First-principles data

Task: estimate the r2SCAN+rVV10 result for rhombohedral MgCdTeSe (R3m, rhombohedral).
Answer: formation energy from the elements -0.9 eV per atom

Q: What does r²SCAN give for tetragonal Y<sub>4</sub>Ge<sub>2</sub>N (I4/mmm, tetragonal)?
A: The formation energy from the elements is -1.2 eV per atom.

Q: What does r²SCAN give for orthorhombic Y<sub>5</sub>Ag<sub>2</sub>Si<sub>2</sub> (Cmce, orthorhombic)?
A: The formation energy from the elements is -0.5 eV per atom.

Q: What does PBEsol give for Zr9O2N4 (C2/m)?
A: The formation energy from the elements is -1.8 eV per atom.